Simulation summary

Task: estimate the r²SCAN result for Ba₆Ag₅In (Immm, no. 71).
Answer: In-site Vzz 2.17 ×10²¹ V/m², asymmetry parameter of the electric field gradient at In 0.14, magnitude of e²qQ/h at the In site 40.5 MHz and frequency of the uppermost In NQR line 6.73 MHz

Task: estimate the r2SCAN+rVV10 result for Cs₂GeCl₆ (Fm3̄m, no. 225).
Answer: energy above the hull (EAH) 0.0 meV atom⁻¹, atomisation energy per atom 3.24 eV atom⁻¹ and mass per unit volume 3.50 g/cm³
In the lab, Cs2GeCl6 (Fm-3m) shows a density of 3.45 g/cm³ ((NH4)2PtCl6 type, single crystal).